Simulation summary

| crystal | symmetry | case | functional | remark | result |
|---|---|---|---|---|---|
| Pd3Te4 | C2/m | - | r2SCAN | - | shear modulus 24 GPa; Young's modulus 66 GPa |
| Ti8Rh7Al15 | Imm2 | - | r2SCAN | - | density 5.58 g/cm³; energy above competing phases -48 meV/atom; cohesive energy 5.15 eV/atom; states at Fermi level 0.54 per eV per atom |
| barium metatantalate (BaTa2O6) | P-31m | - | r2SCAN | - | energy of formation -3.3 eV per atom |
| Ce2SiBr2 | R-3m | - | r2SCAN+D4 | - | energy of formation -1.6 eV per atom |
| NaAcS2 | I41/amd | - | r2SCAN | - | density 4.70 g/cm³; energy above competing phases -31 meV/atom; cohesive energy 4.74 eV/atom |
| HfZr3C2 | P-3m1 | - | r2SCAN, for its lowest face | - | surface energy 1.41 J/m²; work function 3.85 eV |
| Ga4SnSb2Te | I-42m | - | the study of doping limits (r2SCAN, against HSE06's band edges) | - | n-type doping limit below the conduction-band bottom 0.364 eV; p-type doping limit above the valence-band top 0.10 eV |
| Mg2IrCu3 | R-3m | - | PBEsol | - | net moment 0.0 μB per atom |
| L21 Pd2ZrIn | - | (111) surface plane | r2SCAN | - | work function 4.5 eV |
| SrIn2O4 | Pnma | (001) surface | r2SCAN | - | adsorption energy of H2O by r2SCAN -1.33 eV |
| Zr8Ge7OsO32 | I-4 | - | r2SCAN | - | net moment 0.0 μB per atom |
| MnIr7 | Fm-3m | (111) surface | RPBE | - | adsorption energy of H by RPBE -0.41 eV; adsorption energy of CO by RPBE -1.888 eV; adsorption energy of H less that of CO by RPBE 1.48 eV |
| Ni2SnTe2 | P63/mmc | - | r2SCAN+rVV10 | - | shear modulus 27 GPa; Young's modulus 69 GPa |
| SnSbSe2Cl | Pnma | - | r2SCAN+rVV10 | - | density 4.90 g/cm³; energy above competing phases 35 meV/atom; cohesive energy 3.17 eV/atom |
| Rb3Br2Cl | P-3m1 | - | HSE06 | - | calculated least direct gap 5.85 eV |
| Gd3VO6 | Cmc21 | - | r2SCAN | - | shear modulus 57 GPa; Young's modulus 151 GPa |
| ThCr2Si2-type LaCo2Si2 | I4/mmm | (102) surface | r2SCAN | - | work function 4.0 eV |
| CuGeAsTe | R3m | H interstitial defect | r2SCAN+rVV10 | - | binding energy of one added H atom -0.77 eV; volume that one added H atom takes up 0.0 Å³; change of the cell's net moment with one H atom added 0.00 μB |
| CaTi2F10 | C2/m | - | PBE0 | - | net moment 0.0 μB per atom |
| NaAsS2 | P21/c | - | r2SCAN | - | depth of the self-trapped hole's level 0.61 eV; hole self-trapping energy 0.12 eV |
| CaSbS2Br | Pnma | (201) surface | r2SCAN+rVV10 | perhaps lowered by a distortion | surface energy 0.4 J/m² |
| Ir32PtIn15B32 | C2/m | - | r2SCAN | - | energy of formation -0.3 eV per atom |
| Ga8AlGe3Br32 | C2/m | - | rev-vdW-DF2 | - | net moment 0.0 μB per atom |
| Lu8Y7MoO24 | P-3m1 | - | r2SCAN0 | - | volume 14 Å³ per atom |